At the r2SCAN level, the (001) surface of HfVO4 [P21] (5.0 Å film) shows a computed band gap of 0.00 eV.